First-principles data

compound; symmetry; case; theory; result
actinium ruthenium germanide AcRuGe3; Pm-3n, cubic; -; r2SCAN meta-GGA; mean atomic volume 20 A^3/atom
Sc4Si3Te; Cmcm, orthorhombic; -; r2SCAN+rVV10; compression modulus 74 GPa
Cr2B; Fddd; (001) surface; r2SCAN meta-GGA; surface energy per unit area 3.5 J m⁻²
Li11Mg2Ga5Al6O24; C2/m, monoclinic; -; G0W0 with spin-orbit coupling; computed energy band gap 8.1 eV